DD-r2SCAN gives In on Ga's site next to Zn on Ga's site in wurtzite GaN [P63mc] (net spin 1 μB at charge 0 and 0 μB at charge -1) (remark: from an extrapolated curve; such values missed their lab check) an E(q = 0, Req of q = -1) − E(q = 0, Req of q = 0) of 0.34 eV and a Huang–Rhys S of the final charge state 0 after a vertical transition at the geometry of charge state -1 of 8.9.
DFT (r2SCAN) predicts that a zirconium–oxygen defect pair (Zr_Si–O_i) in low quartz (SiO2) (net spin 2 μB at charge +2 and 1 μB at charge +1) (remark: it has rearranged away from the named sites; such values missed their lab check) has an E(q = +1, Req of q = +2) − E(q = +1, Req of q = +1) of 1.76 eV.
DFT (r2SCAN) gives a sodium-on-indium substitution in bixbyite In2O3 (on the In site with 6 O neighbours at a mean 2.18 Å, net spin 1 μB at charge -1 and 0 μB at charge -2) (remark: one charge is never the lowest (negative U); from an extrapolated curve; such values missed their lab check) an E(q = -1, Req of q = -2) − E(q = -1, Req of q = -1) of 0.29 eV and a Huang–Rhys S of the final charge state -1 after a vertical transition at the geometry of charge state -2 of 6.0.
HISS gives Co on Si's site in Si2N2O [Cmc21] (net spin 5 μB at charge 0 and 4 μB at charge -1) (remark: such values missed their lab check) an E(q = 0, Req of q = -1) − E(q = 0, Req of q = 0) of 0.84 eV, a Huang–Rhys S of the final charge state 0 after a vertical transition at the geometry of charge state -1 of 12, an energy of the effective phonon mode at charge 0, 1D configuration coordinate for the 0/-1 transition of 57 meV, an E(q = -1, Req of q = 0) − E(q = -1, Req of q = -1) of 0.97 eV, a Huang–Rhys S of the final charge state -1 after a vertical transition at the geometry of charge state 0 of 13 and an energy of the effective phonon mode at charge -1, 1D configuration coordinate for the 0/-1 transition of 63 meV.
hybrid DFT (HSE06) gives a nitrogen-on-oxygen substitution in rhombohedral LaAlO3 (net spin 0 μB at charge +3 and 1 μB at charge +2, in a metastable form at charge +3) (remark: a lower electronic state was found; one charge is never the lowest (negative U); from an extrapolated curve; such values missed their lab check) an E(q = +2, Req of q = +3) − E(q = +2, Req of q = +2) of 5.29 eV.
HISS gives an indium–niobium defect pair (In_Hf–Nb_Hf) in monoclinic HfO2 (net spin 0 μB at charge 0 and 1 μB at charge -1) (remark: such values missed their lab check) an E(q = 0, Req of q = -1) − E(q = 0, Req of q = 0) of 1.00 eV, a Huang–Rhys S of the final charge state 0 after a vertical transition at the geometry of charge state -1 of 15, an energy of the effective phonon mode at charge 0, 1D configuration coordinate for the 0/-1 transition of 60 meV, an E(q = -1, Req of q = 0) − E(q = -1, Req of q = -1) of 1.02 eV, a Huang–Rhys S of the final charge state -1 after a vertical transition at the geometry of charge state 0 of 16 and an energy of the effective phonon mode at charge -1, 1D configuration coordinate for the 0/-1 transition of 58 meV.
hybrid DFT (HSE06) predicts that a germanium-on-lanthanum substitution in hexagonal La2O3 (net spin 0 μB at charge -1 and 1 μB at charge -2) (remark: one charge is never the lowest (negative U); such values missed their lab check) has an E(q = -1, Req of q = -2) − E(q = -1, Req of q = -1) of 1.96 eV.
hybrid DFT (HSE06) gives a carbon–carbon defect pair (C_Si–C_Si) in beta-Si3N4 (net spin 0 μB at charge 0 and 1 μB at charge -1, in a metastable form at charge 0) (remark: one charge is never the lowest (negative U); the pair isn't bound at some charges; such values missed their lab check) an E(q = 0, Req of q = -1) − E(q = 0, Req of q = 0) of 0.93 eV, a Huang–Rhys S of the final charge state 0 after a vertical transition at the geometry of charge state -1 of 10, an energy of the effective phonon mode at charge 0, 1D configuration coordinate for the 0/-1 transition of 85 meV, an E(q = -1, Req of q = 0) − E(q = -1, Req of q = -1) of 0.84 eV, a Huang–Rhys S of the final charge state -1 after a vertical transition at the geometry of charge state 0 of 9.5 and an energy of the effective phonon mode at charge -1, 1D configuration coordinate for the 0/-1 transition of 80 meV.